DFT results

When La2Mn2O3S2 (space group I4/mmm) is calculated with DFT (r2SCAN), the average volume per atom is 16.9 Å3/atom.
When Ti3MoB4 (space group Amm2) is calculated with DFT (r2SCAN), the magnetic moment is 0.00 μB per atom.